## BaLa<sub>2</sub>Se<sub>2</sub>F<sub>4</sub> (#139)
r²SCAN results
theoretical band gap: 1.9 eV

## La5GaSe4 (I4/m)
r²SCAN+rVV10 results
theoretical band gap: 0.0 eV